Simulation summary

We ran r2SCAN on ZrTiGe4 [F222] (1 + 1 superlattice) and found that its mean distance from Zr to its 10 nearest neighbours is 2.857 Å.